Simulation summary

Formula, Symmetry, Method, Remark, Average V-site bond length (first coordination sphere) [angstrom]
V4TiO8, No. 12, r²SCAN, not the ground state, 1.986